{"compound": "first transition state in the aqueous cleavage of the Si-O bond of SiH-O at a corner of the cage Si4O6, whose other corners bear H (a cluster model of hydrogen silsesquioxane) by HF with H3O⁺", "system": "3 further explicit waters, etchant at 1 mol/L, its parts already together, associative path; at this point: Si-F forms and H transfer", "method": "ωB97M-V/SMD//B3LYP-D4", "Wiberg bond index (WBI) for the Si-O bond to the departing group": 0.69, "IAO atomic charge at the Si centre [e]": 1.62, "IAO atomic charge on the departing O atom [e]": -1.01, "Wiberg index of the developing Si···F bond": 0.18}